Simulation summary

MACE-MPA-0 (machine-learned potential) predicts that the O_{i} (q = 0) defect in Ti6In2N (space group #164) (27-atom simulation cell, with respect to the elemental phases) has an energy of formation of -3.91 eV. HSE12 gives a free-standing 2D crystal of ordered In0.5Ga0.5Se (space group #12) (number of layers: 2) an E_vac − E_VBM of 6.27 eV. r²SCAN+rVV10 predicts that the C_{i} (q = 0) defect in NiC2N2S2 (space group #12) (supercell of 42 atoms) has a maximum host-atom displacement of 0.831 Å. DFT-PBEsol gives Mg15Rh3CuHg2 (space group C2/m) a heat of formation of -0.20 eV per atom. DFT-PBEsol predicts that the Al_{Ge} defect (site 1 of 2) in ordered Zr0.5Ti0.5GeO4 (space group #3) (substituted fraction x = 1/4) (remark: doubtful: the moment doesn't fit the electron count, so bands are partly filled on this k-mesh) has a net magnetic moment of the simulation cell (spin only) of 0.896 μB and a max. atomic spin moment ms of 0.087 μB. DFT-HSE06 predicts that a neutral Bi-on-Au antisite (site 2 of 2) in AuBiO2 (space group C2/m) (32-atom cell) has a calculated widest gap in the density of states around EF of 0.597 eV, a calculated HOMO-LUMO gap of 0.376 eV and a net magnetic moment of the simulation cell (spin only) of 2 μB. DFT-HSE06 predicts that the (010) face of CaZr5N6 (space group #12) (thickness t = 4.9 Å) (remark: doubtful) has a mean density of states in a window of roughly ±0.2 eV centred on EF of 0.216 states/eV per atom. DFT (LDA) predicts that the V_{Zn} (q = 0) defect in CaZn (space group #63) (supercell of 24 atoms) has a mean density of states in a window of roughly ±0.4 eV centred on EF of 0.803 states/eV per atom. DFT-PBEsol predicts that B substituting for Si in Sr3Fe3Si2NbO14 (space group P321) (1 in 6) (remark: not the ground state) has a net magnetic moment of the simulation cell (spin only) of 44 μB and a max. atomic spin moment ms of 3.673 μB. DFT (LDA) gives the (100) face of CdSn4Se5 (space group #87) (thickness t = 9.3 Å) an electron affinity (EA) of 4.08 eV. vdW-DF3-opt2 predicts that the (110) surface of V3Rh7 (space group C2/m) (14.5 Å film) has a mean density of states in a window of roughly ±0.2 eV centred on EF of 0.978 states/eV per atom. TASK gives Sr substituting for K in K3B6O10Br (space group R3m) (1 in 6) a net magnetic moment of the simulation cell (spin only) of 1 μB and a max. atomic spin moment ms of 0.219 μB. MACE-MPA-0 (machine-learned potential) gives CaSn4O9 (space group #5) a Voigt–Reuss–Hill shear modulus of 23.44 GPa, a polycrystalline Young's modulus (Hill) of 64.22 GPa, a max. Γ phonon freq. (computed cell) of 731.0 cm-1, an isotropic Poisson ratio (VRH) of 0.370, an aggregate compressional wave velocity VP of 4.736 km/s and a polycrystalline transverse sound velocity of 2.150 km/s. PET-MAD-S 1.6 (machine-learned potential) predicts that MgLaCuAs2 (space group P3m1) has a cell volume per atom of 22.3 Å³/atom. rVV10 gives ordered Hf0.6Zr0.4S0.4Se1.6 (space group #8) (remark: doubtful) a me* of 0.53 mₑ. DFT-HSE06 predicts that BaTl2Mo2O8 (space group #166) has a cell volume per atom of 18.6 Å³/atom. DFT (LDA) gives the V_{Sb} (q = 0) defect in CuSbS2 (space group #2) (32-atom simulation cell, with respect to the elemental phases) (remark: doubtful: it includes the strain energy of another functional's geometry) an energy of formation of 1.46 eV. SG4 predicts that the Cu_{i} (q = 0) defect in ordered GeS0.125Se0.875 (space group #8) (supercell of 32 atoms) has a calculated widest gap in the density of states around EF of 0.477 eV and a calculated HOMO-LUMO gap of 0.000 eV. DFT-HSE06 gives the S_{N} defect (site 2 of 2) in TaCrN (space group #157) (substituted fraction x = 1/9) a substitution energy of 0.82 eV. DFT-PBEsol predicts that TiPtSi2 (space group #31) has a mean density of states in a window of roughly ±0.2 eV centred on EF of 0.425 states/eV per atom. PBEsol+SOC gives a (111) film of Rb2ZrBr6 (about 12 Å thick (on the ordered crystal's own axes), with K for the outermost Rb) an electron affinity (EA) of 3.69 eV. HISS+SOC predicts that a (010) slab of InPd4Sb3 (around 11 Å in thickness, indices relative to the ordered structure's axes, outermost Sb exchanged for Bi) (remark: doubtful) has a mean density of states in a window of roughly ±0.2 eV centred on EF of 0.406 states/eV per atom. DFT-r2SCAN gives PbSi2C3 (space group P3m1) a unit-cell edge length a of 3.286 Å and a lattice parameter c of 16.41 Å. DFT-PBEsol predicts that the Rh_{Zr} (q = 0) defect in Zr2TaRh (space group #123) (supercell of 32 atoms) has a mean density of states in a window of roughly ±0.4 eV centred on EF of 0.854 states/eV per atom. DFT (LDA) predicts that the (10-10) face of MgIn2 (space group #189) (thickness t = 19.4 Å) has an E_vac − EF of 3.66 eV. DFT (LDA) predicts that the V_{Cl} (q = 0) defect (2-fold site) in PbCdOCl2 (space group #14) (40-atom simulation cell, with respect to the elemental phases) (remark: doubtful: it includes the strain energy of another functional's geometry) has an energy of formation of 3.64 eV. r²SCAN+SOC predicts that Sb substituting for Sn (site 2 of 3) in La2PdCu3Sn4 (space group C222) (1 in 12) has a mean density of states in a window of roughly ±0.4 eV centred on EF of 0.410 states/eV per atom. DFT-PBEsol predicts that BaSnBi2 (space group Cmcm) has a Voigt–Reuss–Hill shear modulus of 11.18 GPa, a polycrystalline Young's modulus (Hill) of 30.62 GPa, an isotropic Poisson ratio (VRH) of 0.369, an aggregate compressional wave velocity VP of 2.546 km/s, a polycrystalline transverse sound velocity of 1.159 km/s and an elastic-constant Debye temperature TD of 120.5 K. TM gives the B_{C} defect (next to 3 Mo and 1 Ta) in TaMoSiC3 (space group #156) (substituted fraction x = 1/12) (remark: doubtful: the average over energy may be far from the value at the Fermi level itself, and can even change the other way) a mean density of states in a window of roughly ±0.4 eV centred on EF of 0.438 states/eV per atom. DFT-r2SCAN gives PtPd5As (space group P4/mmm) a unit-cell edge length a of 3.954 Å, a lattice parameter c of 7.034 Å, a mass per unit volume of 12.11 g cm⁻³, an average nearest-neighbor distance ⟨dNN⟩ of 2.571 Å and an average bond length from As to its 8 closest atoms of 2.480 Å. r²SCAN+SOC predicts that the Ga_{Ir} (q = 0) defect in BaIrPtGa2 (space group #129) (supercell of 30 atoms) has a mean density of states in a window of roughly ±0.4 eV centred on EF of 0.474 states/eV per atom. r²SCAN+SOC gives the Ir_{Cu} (q = 0) defect in Ir7Cu (space group #225) (Ir-rich environment, 32 atoms per supercell) an energy of formation of -0.21 eV.